Ga4Al3P3As4 [#44] by r²SCAN → electron effective mass 0.30 m₀
Ca5MgSe6 [#189] by HSE → formation energy per atom -1.95 eV/atom